At the r²SCAN level, the (110) surface of YTaN2O (Pmc21) (6.3 Å film) shows an electron affinity of 3.75 eV. According to PBEsol+DMFT, a neutral Na-on-Sn antisite in Na2MnSnBr6 (R3) (40-atom cell) has a maximum long-time d-shell magnetic moment in the paramagnetic phase of 4.824 Bohr magnetons and a largest unscreened (instantaneous) d-shell local moment of 4.844 Bohr magnetons. According to GGA-PBEsol, Sc2TeSe (R-3m) has a Debye temperature from elastic wave velocities of 306.2 K. At the GGA-PBEsol level, the neutral nitrogen vacancy (V_N) (next to 1 Al) in InAlNSb (P3m1) (32-atom cell) shows a density of states N(E) averaged over approximately E_F ± 0.4 eV of 0.234 states/eV per atom. According to r²SCAN, BaSr2CaMg4Co4Ga8 (I4/mmm) has an atomic volume of 20.5 Å3/atom. At the mBEEF level, Hg substituting for Cd (next to 2 S and 2 Se) in Cd5ZnS4Se2 (Pmm2) (1 in 20) (remark: doubtful: it includes the strain energy of another functional's geometry) shows a substitution energy of 1.09 eV. At the PET-OMat-S (machine-learned potential) level, Ta2NbMo3Co15Pt3 (P1) shows an atomic volume of 12.5 Å3/atom. According to GGA-PBEsol, Ta substituting for Hf in HfZr3Bi4 (Pmmn) (1 in 4) has a substitution energy of 1.19 eV. According to HSE06+D3(BJ), an isolated sheet of BSe (R-3m) (4 layers) has a calculated band gap of 2.88 eV. At the GGA-PBEsol level, Pd7CuP2 (I4/mmm) shows an atomic volume of 14.4 Å3/atom. At the r²SCAN level, a neutral Pb vacancy (next to 6 Te) in Pb4CdSTe4 (C2/m) (30-atom cell, from the pure elements) shows an energy of formation of 2.08 eV. At the HSE level, an iodine dopant on a tellurium site (I_Te) in Pb4SSe2Te (P2/m) (1 in 4) (remark: doubtful: it includes the strain energy of another functional's geometry) shows a substitution energy of 0.46 eV.